## Ce(111) on YF3(111) (β-YF3 structure)
r2SCAN+rVV10 results
remark: this method failed a lab check: a work of adhesion's change between two substrates
work of separation: 0.99 J/m²
work of adhesion (at most twice the metal's surface energy): 0.99 J/m²
contact angle: 108 degrees